## Ce2Pd2Cd in P4/mbm, (100) surface, 11.5 Å film
DFT-PBEsol results
surface energy γ: 1.40 J/m^2

## intermetallic NiAl5 (110) surface in P4/mmm, no. 123, thickness t = 7.9 Å
HISS results
remark: doubtful: it includes the strain energy of another functional's geometry
surface energy γ: 1.32 J/m^2

## intermetallic Sc4Rh2CuZn (10-10) surface in R-3m, no. 166, thickness t = 6.6 Å
DFT-PBEsol results
surface energy γ: 1.66 J/m^2

## intermetallic TiTaMoAl (110) surface in P4mm, no. 99, thickness t = 11.5 Å
DFT-r2SCAN results
surface energy γ: 2.35 J/m^2

## intermetallic Ni2Sn3 (10-11) surface in R-3c, no. 167, thickness t = 10.5 Å
DFT-HSE06 results
remark: doubtful: it includes the strain energy of another functional's geometry
surface energy γ: 1.02 J/m^2

## intermetallic MgLaAu4Zn2 (10-10) surface in R-3m, no. 166, thickness t = 5.1 Å
DFT-PBEsol results
surface energy γ: 0.98 J/m^2

## intermetallic RhCu5 (10-10) surface in R32, no. 155, thickness t = 3.8 Å
MACE-MPA-0 (machine-learned potential) results
surface energy γ: 1.60 J/m^2

## intermetallic MgLaRu (10-10) surface in P-62m, no. 189, thickness t = 6.3 Å
DFT-r2SCAN results
surface energy γ: 0.84 J/m^2

## intermetallic TiRu3RhAl3 (110) surface in P4mm, no. 99, thickness t = 10.6 Å
DFT-HSE06 results
remark: doubtful: it includes the strain energy of another functional's geometry
surface energy γ: 2.57 J/m^2

## CdAg2SiSeTe3 (010) surface in Cm, no. 8, thickness t = 17.5 Å
DFT-PBEsol results
surface energy γ: 0.38 J/m^2

## Co2La2Ge2N (010) surface in C2/m, no. 12, thickness t = 7.9 Å
SevenNet-0 (machine-learned potential) results
surface energy γ: 1.00 J/m^2

## Cr2TeO6 (001) surface in P42/mnm, no. 136, thickness t = 13.7 Å
DFT-PBEsol results
surface energy γ: 0.71 J/m^2

## CaAu2AgZn2 in P-3m1, (11-20) surface, 8.9 Å film
DFT-HSE06 results
remark: doubtful: it includes the strain energy of another functional's geometry
surface energy γ: 0.91 J/m^2

## intermetallic Be6NiZn (11-20) surface in R-3m, no. 166, thickness t = 3.7 Å
PET-OMat-S (machine-learned potential) results
surface energy γ: 1.54 J/m^2

## strontium vanadium oxide SrV3O8 in C2/m, no. 12, (100) facet, thickness t = 8.6 Å
DFT-HSE06 results
remark: doubtful: it includes the strain energy of another functional's geometry
surface energy γ: 1.05 J/m^2

## PoSe3 (001) surface in Im-3m, no. 229, thickness t = 17.6 Å
PET-MAD-S 1.6 (machine-learned potential) results
surface energy γ: 0.04 J/m^2